[rev-vdW-DF2] InB5N4P2 (Cm): volume = 12 Å³/atom